First-principles data

a collision-limit estimate on CCSD(T)//PBE0-D3(BJ) with Lindemann falloff predicts that the gas-phase reaction Al(C2H5)2I → Al(C2H5)(CH2)I + CH3 (remark: not checked against measurements) has a log10 of the upper limit to the rate constant in s⁻¹ at 300 °C in 100 Pa of N2 of -11.8. a collision-limit estimate on ωB97M-V//PBE0-D3(BJ) with Lindemann falloff predicts that the gas-phase reaction Al(Me-amd)(C2H5)2 → Al(Me-amd)(C2H5)(CH2) + CH3 (Me-amd: N,N'-dimethylacetamidinate) (remark: not checked against measurements) has a log10 of the upper limit to the rate constant in s⁻¹ at 300 °C in 100 Pa of N2 of -12.5. a collision-limit estimate on PBE0-D3(BJ) with Lindemann falloff gives the gas-phase reaction AlH2(N(CH3)2) → AlH(N(CH3)2) + H (remark: not checked against measurements) a log10 of the upper limit to the rate constant in s⁻¹ at 300 °C in 100 Pa of N2 of -13.8. a collision-limit estimate on CCSD(T)//PBE0-D3(BJ) with Lindemann falloff gives the gas-phase reaction CH3N(CH3)CHCH2 → CH3N(CH2)CHCH2 + H (remark: not checked against measurements) a log10 of the upper limit to the rate constant in s⁻¹ at 300 °C in 100 Pa of N2 of -17.8. a collision-limit estimate on CCSD(T)//PBE0-D3(BJ) with Lindemann falloff predicts that the gas-phase reaction AlH2(iPr-amd) → AlH2(CH3CH(CH3)NC(CH3)NCHCH3) + CH3 (iPr-amd: N,N'-diisopropylacetamidinate) (remark: not checked against measurements; a structure keeps a stray imaginary mode) has a log10 of the upper limit to the rate constant in s⁻¹ at 300 °C in 100 Pa of N2 of -10.2. a collision-limit estimate on r2SCAN-D4//PBE0-D3(BJ) with Lindemann falloff gives the gas-phase reaction Sc(Me-amd)Cp2 → ScCp2 + Me-amd (Me-amd: N,N'-dimethylacetamidinate) (remark: not checked against measurements) a log10 of the upper limit to the rate constant in s⁻¹ at 300 °C in 100 Pa of N2 of -17.7. a collision-limit estimate on CCSD(T)//PBE0-D3(BJ) with Lindemann falloff predicts that the gas-phase reaction CH2CHCCH → CHCHCCH + H (remark: not checked against measurements) has a log10 of the upper limit to the rate constant in s⁻¹ at 300 °C in 100 Pa of N2 of -26.0. a collision-limit estimate on PBE0-D3(BJ) with Lindemann falloff gives the gas-phase reaction Al(CH2CHCH2)(C2H5)2 → Al(C2H5)2 + CH2CHCH2 (remark: not checked against measurements) a log10 of the upper limit to the rate constant in s⁻¹ at 300 °C in 100 Pa of N2 of -5.9.